Simulation summary

1. Sn2Au7PdSr4Ge6 (space group I-42m): SG4 (remark: doubtful: it includes the strain energy of another functional's geometry) formation energy referenced to the P-4m2 phases of Sr2Pd4SnGe3 and Sr2Au4SnGe3 -0.591 meV atom⁻¹
2. Ag5Al3 (space group C2/m), (100) surface, 9.2 Å film: DFT-PBEsol E_surf 1.0 J/m2
3. Co3RhRu2 (space group P3m1), (11-20)-oriented surface, film thickness 5.2 Å: DFT-r2SCAN computed band gap 0.0 eV
4. BiSr2SbO2S3 (space group Cm): SOGGA11 (remark: doubtful: it includes the strain energy of another functional's geometry) ΔEf -1.2 eV atom⁻¹